Task: estimate the DFT (r2SCAN) result for Mg4SrSi2 (P42/mnm, no. 136).
Answer: plasma frequency 2.92 eV, rms Fermi velocity 4.65 ×10⁵ m/s, resistivity times mean free path 29.2 ×10⁻¹⁶ Ω m², lowest plasma frequency 2.60 eV, highest plasma frequency 3.07 eV and resistivity times mean free path along best axis 28.1 ×10⁻¹⁶ Ω m²

Q: What does DFT (r2SCAN) give for RuSr3NaO6 (R-3c, no. 167)?
A: The mean Bader charge (Na) is 0.86 e, the mean Bader charge (Sr) is 1.59 e, the mean Bader charge (Ru) is 2.02 e and the mean Bader charge (O) is -1.28 e.

Q: What does r2SCAN+rVV10 give for Ga2HgCaBr8 (R-3, no. 148)?
A: The calculated least direct gap with spin-orbit coupling is 2.48 eV.

Task: estimate the DFT (r2SCAN) result for BaAuAl2Ge (I4mm).
Answer: states at the Fermi level 0.28 per eV per atom

Task: estimate the r2SCAN+rVV10 result for Mo2Sr5P7 (P-1, no. 2).
Answer: hole mass (at 24° from [111]) 1.8 m_e, hole mass (at 13° from b) 2.8 m_e and hole mass (at 19° from [1−1−1]) 3.5 m_e

Task: estimate the r2SCAN+rVV10 result for C14H12N2O4Pb (P-1, no. 2).
Answer: elastic constant (C11) 20.8 GPa, elastic constant (C12) 7.7 GPa, elastic constant (C13) 7.0 GPa, elastic constant (C22) 53.5 GPa, elastic constant (C23) 12.9 GPa and elastic constant (C33) 35.1 GPa

Q: What does r2SCAN+rVV10 give for C14H12CuN4O4 (P21/c, no. 14)?
A: The electrons per atom (filled shells, N 2p) is 3.3, the band centre from the valence band top (filled shells, N 2p) is -5.82 eV, the electrons per atom (filled shells, H 1s) is 0.7 and the band centre from the valence band top (filled shells, H 1s) is -7.00 eV.

Q: What does r2SCAN shifted to the HSE06 gap give for RhAgBaF6 (P312, no. 149)?
A: The onset of direct absorption at 1 per μm is 4.45 eV, the calculated onset above band gap is 0.04 eV, the onset of direct absorption at 10 per μm is 4.98 eV, the direct absorption at 589 nm is 0.00 per μm and the efficiency of an ideal solar cell 0.5 μm thick by direct absorption is 0.0 %.